First-principles data

[r²SCANh] BaMg5Ge3 (Pnma): ΔEf = -0.47 eV/atom
[r²SCANh] Ag16Ga8AlB7O32 (No. 82): ΔEf = -1.53 eV/atom
[r²SCAN+rVV10] Ca2Y2HfSi3O13 (No. 2): ΔEf = -3.52 eV/atom
[r²SCAN+rVV10] NiGaF7 (No. 2): ΔEf = -2.14 eV/atom
[r²SCAN+rVV10] Cs12Ag5BiCuV5Te24 (No. 1): ΔEf = -0.72 eV/atom
[r²SCAN+rVV10] molybdenum trisulfide (MoS3) (No. 40): ΔEf = -0.25 eV/atom; vs measured: MoS3 (phase not stated): formation enthalpy -61.2 kcal/mol (298 K)
[r²SCAN+rVV10] K4Hg2PoSe (No. 141): ΔEf = -0.88 eV/atom
[DFT-r2SCAN] DyOF (R-3m): ΔEf = -4.26 eV/atom
[DFT-r2SCAN] Mn4Co5Si4 (No. 215): ΔEf = -0.26 eV/atom
[DFT-r2SCAN] YBiSc2(BO3)4 (No. 2): ΔEf = -2.97 eV/atom
[r²SCAN+rVV10] ZnNiP2S6 (No. 5): ΔEf = -0.48 eV/atom
[DFT-r2SCAN] Bi2HgZr4N3 (No. 164): ΔEf = -1.22 eV/atom
[DFT-r2SCAN] Ba7CaAl12GeO24 (No. 160): ΔEf = -3.14 eV/atom
[r²SCAN+rVV10] PbCl2-type barium chloride: ΔEf = -3.03 eV/atom; vs measured: formation enthalpy -858.6 kJ/mol
[DFT-r2SCAN] Sr3LaAl8 (No. 51): ΔEf = -0.34 eV/atom
[r²SCAN+rVV10] HgTe4 (No. 152): ΔEf = -0.06 eV/atom